Calculated properties

## Mg-Hf co-doped wurtzite AlN with 16.7% Mg and 16.7% Hf on the cation sites, (0001) layer under equibiaxial strain of +2%, one Al$_{32}$Mg$_{8}$Hf$_{8}$N$_{48}$ special quasi-random cell, domain-wall-free polarity inversion through the h-BN-like layered structure
DFT (PBEsol) results
remark: not checked against measurements
energy barrier for polarization reversal: 107.7 meV per formula unit
end-point energy difference of the switching path (final minus initial) at fixed dopant arrangement: -6.3 meV per formula unit
spontaneous polarization P$_{s}$ (half the switched charge along c): 100.8 μC cm⁻²